DFT results

Calculations on a (101̄) slab of Ba₃O₁₁Te₄ in P1̄ with DFT (r2SCAN) yield a γ_surf of 0.35 J/m^2.

With DFT (r2SCAN), we obtain for a (100) slab of AgGa₅Rh₆ in Cmmm a γ_surf of 1.62 J/m^2.

With DFT-PBEsol, we obtain for a (202̄1) slab of NiAs-type PV a γ_surf of 2.01 J/m^2.

Calculations on a (011) slab of Br₆GdNa₃ in P2₁/c with r2SCAN+rVV10 yield a γ_surf of 0.28 J/m^2.

With r2SCAN+rVV10, we obtain for the (101) surface of LiCdInSe3 in P21 a γ_surf of 0.39 J/m^2.

Calculations on a (110) slab of Ga₄La₂Sc₃ in P2₁/c with r2SCAN+rVV10 yield a γ_surf of 1.36 J/m^2.

Calculations on a (101) slab of Mo₂O₆Sc in P4₂/mnm with DFT (r2SCAN) yield a γ_surf of 1.01 J/m^2.

With DFT (r2SCAN), we obtain for a (231) slab of Fe₄Ga in I4/m (remark: perhaps lowered by a distortion) a γ_surf of 2.04 J/m^2.

With DFT-PBEsol, we obtain for the (013) surface of ZrCuGe in Pnma a γ_surf of 1.91 J/m^2.

Calculations on a (0001) slab of EuZn₅ in P6/mmm with r2SCAN+rVV10 yield a γ_surf of 1.41 J/m^2.

With r2SCAN+rVV10, we obtain for a (131) slab of Sn₅Te₆ in C2/m a γ_surf of 0.32 J/m^2.

With r2SCAN+rVV10, we obtain for a (102) slab of chalcopyrite As₂CdSi in I4̄2d a γ_surf of 0.79 J/m^2.